Q: What does PBE give for a freestanding sheet of SnZrSe₄ (biaxial in-plane strain ε = +3%)?
A: The work function is 6.1 eV.

Task: estimate the PBEsol result for a freestanding sheet of NbWS₂Te₂ (remark: doubtful).
Answer: work function 4.8 eV

Q: What does rev-vdW-DF2 give for a freestanding sheet of W₂NbS₅Se (uniaxial strain ε_xx = +3%, x ∥ shortest lattice vector) (remark: doubtful)?
A: The work function is 5.9 eV.

Q: What does PBEsol give for a freestanding sheet of In₂Sb₂SeTe₅ (lattice parameters set to Bi₂Sb₂SeTe₅ values) (remark: doubtful)?
A: The work function is 5.1 eV.

Task: estimate the PBEsol result for a freestanding sheet of GeVS₂Se₂ (lattice parameters set to TiVS₂Se₂ values).
Answer: work function 5.1 eV

Task: estimate the PBE result for a freestanding sheet of VSe₂ (uniaxial Δa/a_0 = +1% at fixed transverse dimensions, with a the shortest lattice vector) (remark: not the ground state).
Answer: work function 5.0 eV

Task: estimate the optB88-vdW result for a freestanding sheet of Zr₃SSe₃Te₂ (remark: doubtful).
Answer: work function 5.2 eV

Task: estimate the LDA result for a freestanding sheet of MoTe₂ (+0.75% in-plane uniaxial strain perpendicular to the shortest lattice vector).
Answer: work function 4.7 eV

Task: estimate the PBE result for a freestanding sheet of MoS₂ (biaxial in-plane strain ε = +2%).
Answer: work function 5.9 eV